First-principles data

RPBE run on W_ad on the Si-terminated (001) surface of WSi2 (C11b), ideal cut, lowest-energy termination (remark: not checked against measurements; its lowest form is W on Si's site plus Si adatom; this ideal face wouldn't be stable in equilibrium; may not be converged with the cell's size) finished: effective formation energy (stoichiometric bulk reference, 300 °C) = 1.24 eV
r2SCAN run on titanium adatom on the silicon-terminated (011) face of C54-type TiSi2, top atoms shifted to the lowest form found in the cut's own cell, with a the shortest axis and c the longest (remark: not checked against measurements; its lowest form is Si vacancy plus Si adatom plus Ti adatom; a lower form of the defect may exist; uses lower magnetic states in which it wasn't relaxed; this form of the face wouldn't be stable in equilibrium) finished: effective formation energy (stoichiometric bulk reference, 300 °C) = 0.14 eV